vdW-DF-cx gives graphite (carbon) (space group P6_3/mmc) (shear strain of +3.38% between the [1-100] and [11-20] directions) an energy difference ΔE with respect to the unstrained lattice of 13.08 meV per atom and a tangential stress of 14.59 GPa.
rev-vdW-DF2 gives WMoTe4 (space group P-3m1) (+2% biaxial strain in the (0001) plane) an energy difference ΔE with respect to the unstrained lattice of 9.100 meV per atom and a mean in-plane normal stress in the tension-positive convention of 2.840 GPa.
SevenNet-l3i5 (machine-learned potential) gives Cs2LiVO4 (space group Cmc2_1) (under biaxial strain of -1% in the (001) plane) an energy difference ΔE with respect to the unstrained lattice of 0.704 meV per atom and a mean in-plane normal stress in the tension-positive convention of -0.583 GPa.
PET-MAD-S 1.6 (machine-learned potential) predicts that LiLaBi2O7 (space group I-4m2) (shear strain of +3.6% between the [100] and [001] directions) has an energy difference ΔE with respect to the unstrained lattice of 1.565 meV per atom and a tangential stress of 0.967 GPa.
PBEsol gives TaNb5As2P4 (space group Imm2) (under biaxial strain of -0.5% in the (001) plane) an energy difference ΔE with respect to the unstrained lattice of 1.015 meV per atom and a mean in-plane normal stress in the tension-positive convention of -1.894 GPa.
SevenNet-l3i5 (machine-learned potential) predicts that ZrCo6Ge3Si3 (space group P-6m2) (+2% (0001) biaxial strain, out-of-plane dimension fixed) has an energy difference ΔE with respect to the unstrained lattice of 11.79 meV per atom and a mean in-plane normal stress in the tension-positive convention of 7.090 GPa.
PET-OMAD-S (machine-learned potential) gives ordered Mg0.75Cd0.25F2 (space group Cmmm) (under uniaxial strain of +3% in the [100] direction) an energy difference ΔE with respect to the unstrained lattice of 4.933 meV per atom and an applied uniaxial stress (σ > 0 for tension) of 4.304 GPa.
PBE+D3(BJ) gives ordered Hf0.75Zr0.25Se2 (space group C2/m) (under biaxial strain of -1% in the (100) plane) an energy difference ΔE with respect to the unstrained lattice of 2.225 meV per atom and a mean in-plane normal stress in the tension-positive convention of -1.443 GPa.
PBE predicts that InGaAlP3 (space group Imm2) (+2% (001) biaxial strain, out-of-plane dimension fixed) has an energy difference ΔE with respect to the unstrained lattice of 8.588 meV per atom and a mean in-plane normal stress in the tension-positive convention of 2.989 GPa.
MACE-MPA-0 (machine-learned potential) gives ScInO3 (space group R3c) (-0.5% biaxial strain in the (10-10) plane) an energy difference ΔE with respect to the unstrained lattice of 0.502 meV per atom and a mean in-plane normal stress in the tension-positive convention of -1.282 GPa.
GFN1-xTB (tight binding) gives ordered In0.5Ga1.5O3 (space group Cm) (under biaxial strain of -0.8% in the (100) plane) an energy difference ΔE with respect to the unstrained lattice of 0.627 meV per atom and a mean in-plane normal stress in the tension-positive convention of -1.003 GPa.
EAM (force field) predicts that Fe2PtNi9 (space group P4/mmm) (+3% biaxial strain in the (001) plane, other dimensions held) has an energy difference ΔE with respect to the unstrained lattice of 21.35 meV per atom and a mean in-plane normal stress in the tension-positive convention of 9.286 GPa.